* Pb3Sn2Se2Te3 (R3m): BLYP (remark: doubtful) electron effective mass m* 0.13 m₀